Compound & Space group & Case & Theory & Remark & Result \\
\hline
HfO$_{2}$ & #29 & Ta$_{\mathrm{Hf}}$–Zr$_{\mathrm{Hf}}$, charge -1, spin 1, about C1 symmetry, nucleus: O with 2 Hf at 2.08 to 2.09 Å and 1 Ta at 2.12 Å, 2.12 Å from the atom with the most spin & PBEsol on HSE06 geometries & the electron may be partly the host's own & ¹⁷O hyperfine coupling (A$_{xx}$ + A$_{yy}$ + A$_{zz}$)/3 3.48 MHz; anisotropic part b of the ¹⁷O hyperfine interaction (A∥ = a$_{iso}$ + 2b) 1.02 MHz; ¹⁷O quadrupole coupling constant 1.93 MHz; Voronoi spin population of the atom 0.063 electrons \\
α-Al2O3 & R-3c & Hf on Al's site next to N on O's site, charge -1, spin 1/2, about C1 symmetry, nucleus: O with 4 Al at 1.85 to 1.98 Å, 3.36 Å from the atom with the most spin & r²SCAN on HSE06 geometries & in a test radical the isotropic part was over 25% off the all-electron value & ¹⁷O hyperfine coupling (A$_{xx}$ + A$_{yy}$ + A$_{zz}$)/3 -17.3 MHz; anisotropic part b of the ¹⁷O hyperfine interaction (A∥ = a$_{iso}$ + 2b) -1.59 MHz \\
monoclinic ZrO2 & P21/c & Mg on Zr's site next to Ta on Zr's site, charge -2, spin 1/2, about C1 symmetry, nucleus: O with 3 Zr at 2.13 to 2.27 Å and 1 Ta at 2.19 Å, 2.19 Å from the atom with the most spin & PBEsol on HSE06 geometries & - & ¹⁷O hyperfine coupling (A$_{xx}$ + A$_{yy}$ + A$_{zz}$)/3 1.18 MHz; anisotropic part b of the ¹⁷O hyperfine interaction (A∥ = a$_{iso}$ + 2b) -3.43 MHz; ¹⁷O quadrupole coupling constant -1.18 MHz; Voronoi spin population of the atom 0.038 electrons \\
HfZrO4 & Pc & Sc on Hf's site next to a vacancy of O, polar orthorhombic phase, Hf and Zr in alternate (001) planes, charge +2, spin 1/2, on the O site with 2 Hf and 1 Zr at a mean 2.11 Å, about C1 symmetry, nucleus: O with 1 Hf at 2.06 Å, 1 Sc at 2.10 Å and 1 Zr at 2.20 Å, 2.72 Å from the atom with the most spin & r²SCAN on HSE06 geometries & in a test radical the isotropic part was over 25% off the all-electron value & ¹⁷O hyperfine coupling (A$_{xx}$ + A$_{yy}$ + A$_{zz}$)/3 -5.12 MHz; anisotropic part b of the ¹⁷O hyperfine interaction (A∥ = a$_{iso}$ + 2b) -5.44 MHz \\